First-principles data

MgKSb (space group P4/nmm, #129)
functional: derived from HSE06, and from the study of doping limits (r2SCAN+rVV10, against HSE06's band edges)
energy span from the hole-doping limit to the electron-doping limit: 2.64 eV